compound  system  functional  remark  d<sub>min</sub>(O–Ti) [Å]  distance from O to its farthest bonded Ti neighbor [Å]  bond length between surface O and adsorbate Zn [Å]
TiN(111) covered by 2/3 ML O + 1/3 ML OH, both on the N sites that continue the bulk lattice  surface O atom (bonded to 3 Ti, and to Zn of the adsorbate; 0.1 Å below the adsorbate-free surface's top heavy atom; one of 3 alike) beside the adsorbed product of the step O-H* + ZnEt2 → O-ZnEt* + C2H6, surface concentration Γ = 1.08 nm⁻²  r2SCAN+rVV10  an idealized termination; the product may have lower forms  2.01  2.02  2.27